First-principles data

At the TASK level, a C dangling bond (backed by three Si, a C adatom over a second-layer C) with added H near the interface of SiO2 on the polar faces of 4H-SiC (model 2) (0.4 Å into the amorphous SiO2 from interface 1, the Si face, (0001), of 4H-SiC against SiO2) (remark: one site in one model; shallow levels aren't counted; a lower structure may be missing; the defect moves or rebonds away from this site) shows a favoured charge state with the Fermi energy at the 4H-SiC VBM of 2 e and a stable charge state for E_F at the 4H-SiC conduction band minimum of 0.00 e.